Calculated properties

Formula	Space group	Case	Method	Remark	Result
tetragonal SnSi7 (tin silicide)	P-4m2	+2.4% (001) biaxial strain, out-of-plane dimension fixed	rSCAN	-	computed band-gap energy 0.45 eV
rhombohedral Fe5W3 intermetallic	R32	-	PET-OMat-S (machine-learned potential)	without LO-TO splitting	highest Γ-point phonon frequency 312 cm-1